Computed values

- Pt2Ga (No. 194): DFT-HSE06 softest optical mode frequency at q = 0 (negative if unstable) 18.44 cm-1
- GaB3NPAs2 (No. 8): PET-OMAD-S+D3(BJ) (machine-learned potential) softest optical mode frequency at q = 0 (negative if unstable) 165.2 cm-1
- Nb2Ta5 (No. 166): PET-OMat-S (machine-learned potential) softest optical mode frequency at q = 0 (negative if unstable) 78.19 cm-1
- Mg2Sc6O (No. 225): DFT-HSE06 softest optical mode frequency at q = 0 (negative if unstable) 56.99 cm-1
- BeSnPAs (I212121): PET-OMat-S (machine-learned potential) softest optical mode frequency at q = 0 (negative if unstable) 89.82 cm-1
- nickeline (nickel arsenide), +3% (10-10) biaxial strain: DFT-PBEsol softest optical mode frequency at q = 0 (negative if unstable) 107.1 cm-1
- RuNi3Co2 (No. 156): PET-OMat-S (machine-learned potential) softest optical mode frequency at q = 0 (negative if unstable) 73.39 cm-1
- Rb2SCl4Br2 (No. 139): PET-OMat-S (machine-learned potential) softest optical mode frequency at q = 0 (negative if unstable) 18.41 cm-1
- ordered ScSi0.25Ge0.75 (No. 8): SevenNet-l3i5 (machine-learned potential) softest optical mode frequency at q = 0 (negative if unstable) 80.24 cm-1
- FeCu7 (No. 139): PET-OMat-S (machine-learned potential) softest optical mode frequency at q = 0 (negative if unstable) 127.0 cm-1
- Rh3Ir5 (No. 119): PET-OMAD-S (machine-learned potential) softest optical mode frequency at q = 0 (negative if unstable) 116.6 cm-1
- HgSnZnSe3 (No. 156): PET-OMat-S (machine-learned potential) softest optical mode frequency at q = 0 (negative if unstable) -32.67 cm-1
- Ag2Ge4O9 (No. 29): SevenNet-0 (machine-learned potential) softest optical mode frequency at q = 0 (negative if unstable) 15.86 cm-1
- MgLi2SiS4 (No. 121): PET-MAD-S 1.6 (machine-learned potential) softest optical mode frequency at q = 0 (negative if unstable) 118.2 cm-1
- Pt5Ni4Co (P4/mmm): EAM (force field) softest optical mode frequency at q = 0 (negative if unstable) 41.29 cm-1
- LaZn4Ga2 (No. 65): DFT-PBEsol softest optical mode frequency at q = 0 (negative if unstable) 40.92 cm-1
- rhenium trioxide (No. 191): DFT-HSE06 softest optical mode frequency at q = 0 (negative if unstable) 34.60 cm-1
- UPt2In (No. 225): MACE-MPA-0 (machine-learned potential) (remark: not the ground state) softest optical mode frequency at q = 0 (negative if unstable) 36.45 cm-1
- iron palladium (No. 166): EAM (force field) softest optical mode frequency at q = 0 (negative if unstable) 106.4 cm-1
- Zr2CoPtCu2Al2 (No. 115): DFT-PBEsol softest optical mode frequency at q = 0 (negative if unstable) 47.54 cm-1
- C4HClN2S2 (No. 14), pressure: 1.5 GPa: HSE06+D3(BJ) softest optical mode frequency at q = 0 (negative if unstable) 37.93 cm-1
- Ta7Rh6 (No. 166): MACE-MPA-0 (machine-learned potential) softest optical mode frequency at q = 0 (negative if unstable) 29.64 cm-1
- RuNi3Al4 (No. 123): DFT-PBEsol softest optical mode frequency at q = 0 (negative if unstable) 156.1 cm-1
- Ag2MnSiSSe3 (No. 8): DFT-r2SCAN softest optical mode frequency at q = 0 (negative if unstable) 40.66 cm-1